Computed values

[B3LYP-D4/C-PCM with 12 explicit outer waters] neutral complex [As(H3SiO4)2(OH)] in water, trigonal pyramidal, singlet, ligand bound by 2 O, protonated at O ×6; ligand, in any protonation state: silicate: mean As–O_ligand bond distance = 1.821 angstrom, ⟨r(As–O_OH)⟩ = 1.806 angstrom, hydrogen-bond number N_HB (donor: solute, acceptor: outer waters) = 5, number of hydrogen bonds accepted from outer-sphere water molecules = 4